Simulation summary

According to r²SCAN, trigonal Li₂BaMgP₂O₈ (No. 147) has a calculated minimum vertical gap between the valence and conduction bands of 6.87 eV.
At the HSE level, trigonal NbTaCSe₂ (No. 156) shows a calculated Eg of 0.00 eV.
At the r²SCAN level, orthorhombic NpInY₂O₈ (No. 65) shows an occupation n_4d per Y atom of 1.1, a barycentre of the filled part of the Y 4d band referenced to the valence band edge Ev of -2.22 eV, an occupation n_5s per In atom of 0.6, a barycentre of the filled part of the In 5s band referenced to the valence band edge Ev of -4.87 eV, an occupation n_5p per In atom of 0.7 and a barycentre of the filled part of the In 5p band referenced to the valence band edge Ev of -2.73 eV.
At the r2SCAN+rVV10 level, shcherbinaite (divanadium pentoxide) shows a Pugh's ductility index (B/G) of 1.99, a longitudinal sound velocity vL of 6.15 km s⁻¹, a transverse sound velocity of 3.37 km s⁻¹, an average acoustic velocity of 3.76 km s⁻¹, a TD of 484 K and a minimal lattice thermal conductivity (k_min) of 1.3 W m⁻¹ K⁻¹.
At the r²SCAN level, monoclinic Li₂P₂Se₆ (No. 12) shows an E_f of -0.51 eV atom⁻¹.
At the r2SCAN+U+rVV10 level, TlSnVI6 (P312) shows a maximum integrated spin magnetization within an atomic sphere of 2.55 μ_B.
According to r²SCAN, Zr2Mn2Si2C (C2/m) has a closest Mn–C contact distance of 1.83 Å, a closest Mn–Si contact distance of 2.30 Å and a closest Zr–C contact distance of 2.42 Å.
According to r²SCAN, orthorhombic AlIr₂NiZr₃Mg₂ (No. 38) has a product of resistivity and electron mean free path along the least favourable axis of 30.6 ×10⁻¹⁶ Ω m².